DFT results

With PBEsol, we obtain for tetragonal SnHfO4 [I4_1/a] an electron effective mass of 0.38 m_0.

Calculations on CuCrS2 [R-3m] with PBE yield an electron effective mass of 0.82 m_0.

Calculations on perovskite CsCdF3 ((111)-plane biaxial strain: +1%) with r²SCAN yield an electron effective mass of 0.42 m_0.

With PBE, we obtain for monoclinic ordered Ga0.5Al0.5N [Cm] an electron effective mass of 0.23 m_0.

Calculations on trigonal ordered Na1.5Li1.5P [P3m1] with RPBE yield an electron effective mass of 0.16 m_0.

With SCAN, we obtain for hexagonal TiSiC2 [P6_3mc] (+1.6% biaxial (11-20) strain at constant perpendicular cell length) an electron effective mass of 0.72 m_0.

Calculations on trigonal GeBi3SbS7 [P3m1] with r2SCAN+rVV10 yield an electron effective mass of 0.25 m_0.

Calculations on a sheet of GeS with PBE (remark: doubtful: it relaxed to a cell whose proportions differ from the given one's by over 8%) yield an electron effective mass of 0.31 m_0.

With LDA, we obtain for monoclinic Ga3Al2P4As [Cm] (uniaxially strained by +3% along [001]) (remark: doubtful) an electron effective mass of 0.35 m_0.

Calculations on tetragonal Na2Mg2CS [P4mm] ((001)-plane biaxial strain: +1.5%) with r²SCAN yield an electron effective mass of 0.21 m_0.

With r2SCAN+D3(BJ), we obtain for BiBr [C2/m] (on the lattice of BiI) an electron effective mass of 0.25 m_0.

With r2SCAN+D3(BJ)-ATM, we obtain for monoclinic NbSe2Br2 [C2/m] ((001)-plane biaxial strain: +2.4%) (remark: doubtful) an electron effective mass of 0.58 m_0.

With PBE, we obtain for orthorhombic CrVO4 [Cmcm] (-1.5% uniaxial strain along [001]) an electron effective mass of 1.97 m_0.

With PBE, we obtain for rhombohedral Al7P2As5 [R3m] ((0001)-plane biaxial strain: -1%) (remark: doubtful) an electron effective mass of 0.33 m_0.

With PBE, we obtain for magnesite (MgCO3) [R-3c] an electron effective mass of 1.18 m_0.

Calculations on monoclinic Cu2InScO4 [P2/m] with PBEsol yield an electron effective mass of 0.68 m_0.

Calculations on monoclinic Ge2Bi2SeTe4 [Cm] with PBEsol (remark: doubtful: the gap is so narrow that the bands may be inverted) yield an electron effective mass of 0.15 m_0.

Calculations on a sheet of Hf2ZrTiS8 with PBEsol yield an electron effective mass of 0.53 m_0.

With PBE, we obtain for monoclinic Ga2Al5As7 [C2] ((100)-plane biaxial strain: -3%) an electron effective mass of 0.35 m_0.

With r2SCAN+D3(BJ), we obtain for B2NP [P-6m2] (at 1 GPa) an electron effective mass of 0.12 m_0.

Calculations on tetragonal SrLaGaO4 [I4mm] ((110)-plane biaxial strain: +0.5%) with WC yield an electron effective mass of 0.70 m_0.

Calculations on tetragonal RbFeCl4 [P4/mmm] with PBEsol (remark: doubtful) yield an electron effective mass of 3.46 m_0.

Calculations on trigonal ordered Sn0.5Si0.5C [P3m1] (uniaxially strained by +3% along [1-100]) with PBEsol yield an electron effective mass of 0.39 m_0.

Calculations on tetragonal Ba3ZrTi2O9 [P4/mmm] ((100)-plane biaxial strain: -1.5%) with PBEsol yield an electron effective mass of 0.63 m_0.

With vdW-DF-C09, we obtain for trigonal ordered Mg0.25Zn0.75O [P3m1] ((10-10)-plane biaxial strain: -2.25%) an electron effective mass of 0.20 m_0.

Calculations on InAlO3 [P63/mmc] (+0.75% biaxial strain in the (0001) plane) with PBE yield an electron effective mass of 0.27 m_0.

With r²SCAN, we obtain for orthorhombic ordered Sn0.75Ge0.25O2 [Immm] ((100)-plane biaxial strain: +1.5%) an electron effective mass of 0.22 m_0.

Calculations on cubic WO3 [Pm-3m] (uniaxially strained by -4.5% along [001]) with PBE (remark: doubtful) yield an electron effective mass of 0.24 m_0. In experiments on unstrained WO3 (P21/c), the electron mass is 0.9 m_e (298 K, approximate value).

With PBEsol, we obtain for hexagonal ordered W0.5Mo0.5O2 [P-6m2] an electron effective mass of 0.64 m_0.

Calculations on a sheet of ordered W0.25Mo0.75S2 (uniaxial strain of +3% parallel to the shortest primitive vector) with GLLB-SC yield an electron effective mass of 0.37 m_0.

Calculations on Al3P2As [Cm] with PBEsol (remark: doubtful) yield an electron effective mass of 0.31 m_0.

With mBJ, we obtain for W2S3Te [Imm2] (+1% uniaxial strain along [100]) an electron effective mass of 0.48 m_0.